DFT results

Calculations on Sb2OSeS (C2/m, No. 12) with r2SCAN+rVV10 yield a ΔE_hull of 3 meV per atom, a crystal binding energy relative to isolated atoms of 3.53 eV/atom, a density of 5.39 g/cm³ and a formation energy with SOC of -0.674 eV/atom.
With r2SCAN meta-GGA, we obtain for K2BeO2 (P21/c) a ΔE_hull of 1 meV per atom, a crystal binding energy relative to isolated atoms of 4.24 eV/atom and a density of 2.49 g/cm³.